First-principles data

GGA-PBEsol predicts that the (110) facet of Heusler Co2MnGa (Fm-3m) (6.0-Å-thick slab) has a WF of 4.75 eV.
r²SCAN gives the (11-20) surface of Sc2SnN (R-3m) (8.2 Å film) a WF of 3.32 eV.